First-principles data

r2SCAN gives TaRu3P2 (Pmc21, orthorhombic) a ρλ product along the least favorable axis of 61.8 ×10⁻¹⁶ Ω m². r2SCAN gives YSc2RhGa3Ge2 (Amm2, orthorhombic) a ρλ product along the least favorable axis of 37.2 ×10⁻¹⁶ Ω m². r2SCAN gives La3Pt3In8 (C2/m, monoclinic) a ρλ product along the least favorable axis of 59.5 ×10⁻¹⁶ Ω m². r2SCAN gives Y2Zn5Ga3 (Ibam, orthorhombic) a ρλ product along the least favorable axis of 18.8 ×10⁻¹⁶ Ω m². r2SCAN gives Ni2RhSe4 (P-1, triclinic) a ρλ product along the least favorable axis of 29.9 ×10⁻¹⁶ Ω m². r2SCAN predicts that Nb3Mn8Ir (P3m1, trigonal) has a ρλ product along the least favorable axis of 61.5 ×10⁻¹⁶ Ω m². r2SCAN predicts that Cu5AlSi (Cmcm, orthorhombic) has a ρλ product along the least favorable axis of 16.0 ×10⁻¹⁶ Ω m². r2SCAN predicts that Sc2PdGe (P21/m, monoclinic) has a ρλ product along the least favorable axis of 182 ×10⁻¹⁶ Ω m². r2SCAN predicts that CaYGa3 (Cmcm, orthorhombic) has a ρλ product along the least favorable axis of 63.3 ×10⁻¹⁶ Ω m². r2SCAN predicts that Y2Ir5Ga4 (Fmmm, orthorhombic) has a ρλ product along the least favorable axis of 50.4 ×10⁻¹⁶ Ω m². r2SCAN predicts that YFe3Co2 (P6/mmm) has a ρλ product along the least favorable axis of 14.8 ×10⁻¹⁶ Ω m² and a transport spin polarisation of 27 %. r2SCAN predicts that Hf7Co2As2 (Imm2, orthorhombic) has a ρλ product along the least favorable axis of 89.0 ×10⁻¹⁶ Ω m². r2SCAN predicts that V3Zn4 (P21/m, monoclinic) has a ρλ product along the least favorable axis of 35.9 ×10⁻¹⁶ Ω m² and a transport spin polarisation of 8 %. r2SCAN gives Rb2Tl2RhO6 (C2/m) a ρλ product along the least favorable axis of 978 ×10⁻¹⁶ Ω m² and a transport spin polarisation of -100 %. r2SCAN predicts that Sr2RhPt3Zn4 (P-4m2) has a ρλ product along the least favorable axis of 38.8 ×10⁻¹⁶ Ω m². r2SCAN predicts that Y2HfGe2 (P4/mbm) has a ρλ product along the least favorable axis of 44.3 ×10⁻¹⁶ Ω m² and a transport spin polarisation of 6 %.